Calculated properties

crystal, space group, case, experiment, method, remark, result
a free-standing (011) film of 8 cation layers cut from polar orthorhombic (Pca21) ZrO2, -, "polar axis c, with 1 × (F⁻ added on the positive face and O replaced by F on the negative face) per 38 Å² cell", -, one-shot HSE06 on r2SCAN+rVV10 orbitals and geometries, not checked against measurements; the k-mesh can miss a band edge, "electron affinity (from the bulk band edge, polarization's positive face) 3.63 eV; electron affinity (from the bulk band edge, polarization's negative face) 1.67 eV"
"Si(100)-(2×1), with one H on each dimer atom", -, "reaction Si-H* + Si3H8 → Si-SiH(SiH3)2* + H2, 1.18 nm² cell, gas at 10 Pa", -, transition-state theory on rev-vdW-DF2//r2SCAN+rVV10, this method missed its lab check on sticking probabilities; with estimated vibrations, "log10 of the net rate per site in s⁻¹, ignoring competing reactions (150 °C) -20.7; log10 of the net rate per site in s⁻¹, ignoring competing reactions (250 °C) -16.7; log10 of the net rate per site in s⁻¹, ignoring competing reactions (350 °C) -13.9; log10 of the net rate per site in s⁻¹, ignoring competing reactions (450 °C) -11.9"
corundum divanadium trioxide, -, -, ordered moment 1.2 μB (for V), optB88-vdW//rev-vdW-DF2, open d shells are described poorly without a U; only collinear orders in a small cell were searched, net magnetic moment per formula unit 2.25 μB; largest atomic moment 1.04 μB
gaseous SiH(OEt)2, -, name: diethoxohydridosilicon, -, PBE0-D3(BJ)//ωB97X-D3(BJ), not checked against measurements, vertical ionization energy 7.56 eV; adiabatic ionization energy 6.24 eV; vertical electron affinity 0.32 eV; adiabatic electron affinity 1.20 eV; anion vertical detachment energy 1.92 eV
cobalt monosilicide, "P2_13, #198", "anti-site disordering, long-range order parameter 0.50, where 1 is ordered and 0 random, begun with parallel moments, atoms at rest, averaged over directions, two spin channels in parallel", -, LDA + Kubo-Greenwood on PBEsol geometries, "not checked against measurements; spin mixing could raise it; the true value may be far higher, owing to localization; the lattice partly rebuilt itself on relaxing; a cell changed shape, which a film might not allow; not fully relaxed", residual resistivity 251 μΩ cm
orthorhombic platinum monosilicide, "Pnma, #62", "at the r2SCAN equilibrium geometry, lattice constants ordered b < a < c", -, GGA-PBEsol, the lattice has imaginary phonons at 295 K in one or more functionals, mean Fermi velocity 7.62 ×10⁵ m/s
pair of neutral Mg and K atoms in vacuum, -, "lowest-lying state found, unrestricted orbitals", -, scalar-relativistic r2SCAN, -, expectation value of S² (2.6 Å apart) 0.77; expectation value of S² (2.8 Å apart) 0.77; expectation value of S² (3 Å apart) 0.77; expectation value of S² (3.25 Å apart) 0.77; expectation value of S² (3.5 Å apart) 0.77
C, Fd-3m, "under a constant hydrostatic tension of 2 GPa, in tension along [100], other stresses relaxed, stress and strain counted from the hydrostatic state", -, r²SCAN, -, "transverse strain (along [010], at 15% tensile strain) -0.3 %; transverse strain (along [010], at 17.5% tensile strain) 0.0 %; transverse strain (along [010], at 20% tensile strain) 0.2 %; transverse strain (along [010], at 22.5% tensile strain) 0.5 %; transverse strain (along [010], at 25% tensile strain) 0.8 %; transverse strain (along [010], at 27.5% tensile strain) 1.2 %"
pair of neutral Ni and Lu atoms in vacuum, -, "lowest-lying state found, measured from the free-atom dissociation limit", -, scalar-relativistic Hartree-Fock, not checked against measurements, interaction energy (0.7 Å apart) 689.5 eV; interaction energy (0.8 Å apart) 381.9 eV; interaction energy (0.9 Å apart) 220.5 eV; interaction energy (1 Å apart) 132.0 eV; interaction energy (1.1 Å apart) 80.96 eV; interaction energy (1.2 Å apart) 50.38 eV
an isolated pair of neutral Te atoms, -, "lowest electronic state found, head-on collision, by centre-of-mass energy", -, scalar-relativistic CCSD(T), not checked against measurements, distance of closest approach (at 1 eV) 2.068 Å; distance of closest approach (at 3 eV) 1.987 Å; distance of closest approach (at 10 eV) 1.817 Å; distance of closest approach (at 30 eV) 1.584 Å; distance of closest approach (at 100 eV) 1.279 Å; distance of closest approach (at 300 eV) 1.014 Å
gaseous BH2Br, -, name: bromoborane, -, ωB97M-V//ωB97X-D3(BJ), -, change in the cation's energy on relaxing from the neutral's geometry -0.01 eV; change in the anion's energy on relaxing from the neutral's geometry -0.14 eV
gas-phase dissociation MoO(OEt)⁺ → Mo(OEt) + O⁺, -, -, -, ωB97M-V//ωB97X-D3(BJ), not checked against measurements, dissociation energy at 0 K 12.90 eV
molybdenum monocarbide, "P-6m2, #187", "Cu diffusion by exchange with a vacancy, substitutional on the Mo site, paired with a Mo vacancy, chemical potentials limited by the elemental phases or spontaneous vacancy formation, competing compounds neglected", -, r²SCAN, this method missed its lab check; diffusion in real samples may be far faster, activation energy of diffusion with equilibrium vacancies (Mo-rich) 8.13 eV; activation energy of diffusion with equilibrium vacancies (C-rich) 7.70 eV
surface reaction CH2CHCH(CH2)O_ads → CH2CHCHCH2_ads + O_ads on single-crystal Ir(111), -, -, -, RPBE//rev-vdW-DF2, not checked against measurements, reaction energy (each species adsorbed separately) -0.38 eV
the reaction CH3NCH* → CH3N* + CH* on Al-terminated θ-CuAl2(001), -, -, -, harmonic transition-state theory on r2SCAN+rVV10//rev-vdW-DF2, the same calculation in rev-vdW-DF2 missed its lab check on barriers, "log10 of the forward rate constant in s⁻¹ (200 °C) 1.0; log10 of the forward rate constant in s⁻¹ (300 °C) 3.1; log10 of the forward rate constant in s⁻¹ (400 °C) 4.6; log10 of the backward rate constant in s⁻¹ (300 °C, per site at unit coverages) -8.8"
H-terminated Si(001)-(2×1) with one C atom in the nearest equivalent surface site not bonded to the reaction site, -, "reaction H* + H* → H2(g) (recombinative desorption) at the two atoms of one dimer (Si-H and Si-H), periodic surface cell, 2.36 nm²", -, rev-vdW-DF2//r2SCAN+rVV10, not checked against measurements, "reaction energy (to the separated products) 1.94 eV; reaction energy (to the adsorbed products, before desorption) 1.90 eV; desorption energy of the gaseous product 0.04 eV"
one Cr atom on free-standing monolayer h-BN with a four-atom hole (one N and its three neighbours), -, -, -, HSE06+rVV10 on r2SCAN+rVV10 geometries, the same calculation in r2SCAN+rVV10 missed its lab check, "binding energy (at its deepest site, against the free atom, positive if bound) 7.49 eV; energy relative to an adatom on the pristine sheet (at its deepest site) -7.30 eV"
charge-compensated Er-doped tetragonal Hf0.5Zr0.5O2 (P42/nmc) with Er on 6.25% of cation sites and vacancies on 1.56% of O sites, -, "in-plane cell vectors of the polar phase's (111) plane scaled by +2% biaxial strain, own orientation of lowest energy, one special quasi-random Hf15Zr15Er2O63 cell", -, r2SCAN+rVV10, "the tetragonal cell is distorted, and is tetragonal only on average", mean Bader charge of Er 2.23 e; mean Bader charge of Hf 2.73 e; mean Bader charge of Zr 2.69 e; mean Bader charge of O -1.36 e
titanium trialuminide, "I4/mmm, #139", "Cl interstitial, p(Cl2) = 1 bar, compound formation neglected", -, r2SCAN+rVV10 on rescaled r2SCAN geometries, not checked against measurements, log10 of the solubility in Cl atoms per host atom (100 °C) -53.1; log10 of the solubility in Cl atoms per host atom (400 °C) -31.6; log10 of the solubility in Cl atoms per host atom (800 °C) -21.6
"initially bare Pt(110), after adsorbing 2.3 Cl per nm²", -, 0.87 nm² cell, -, r2SCAN+rVV10, its electronic state is in doubt; r2SCAN+rVV10's magnetism here may be an artefact, mean Bader charge (added Cl bonded to 2 Pt) -0.32 e; mean Cl-Pt bond length (added Cl bonded to 2 Pt) 2.365 Å
H atom elimination from BH2(CF3) upon gas-phase electron capture to leave the BH(CF3)⁻ anion, -, -, -, B2GP-PLYP-D3(BJ)//ωB97X-D3(BJ), not checked against measurements; a ground state's spin is unsure, thermochemical threshold energy at 0 K 3.38 eV
gaseous Mo(PhEt), -, name: (ethylbenzene)molybdenum, -, ωB97X-D3(BJ), -, zero-point energy 4.318 eV
first transition state in the aqueous cleavage of the Si-O bond of Si(OH)2-O in the ring Si(OH)2O(Si(OH)2O) (a cluster model of strained SiO2) by acid hydrolysis with H3O⁺, -, "3 further explicit waters, etchant at 1 mol/L, associative path; at this point: Si-O forms", -, ωB97M-V/SMD//B3LYP-D4, -, Si-O Wiberg bond order (bond to the leaving group) 0.67; intrinsic atomic orbital charge on the central Si 1.95 e; intrinsic atomic orbital charge on the leaving O -1.05 e; Si-O Wiberg bond order (forming bond) 0.06
aqueous cleavage of the Si-B bond of SiH2(OH)-BH3⁻ (a cluster model of boron-doped silicon) by water, -, "pure water, 3 explicit water molecules added, direct reaction, no adduct formed", -, DLPNO-CCSD(T)/CBS//B3LYP-D4 plus ωB97M-V/SMD solvation, this method missed its lab check, "Gibbs energy of the reactant complex relative to the separated reactants (25 °C) 17.0 kJ/mol; Gibbs energy of the first transition state relative to the separated reactants (H transfer, 25 °C) 148.1 kJ/mol; Gibbs energy of the intermediate relative to the separated reactants (with the bond whole, 25 °C) 40.7 kJ/mol; Gibbs energy of the second transition state relative to the separated reactants (Si-O forms and Si-B breaks, 25 °C) 56.4 kJ/mol; Gibbs energy of the product complex relative to the separated reactants (25 °C) -78.4 kJ/mol"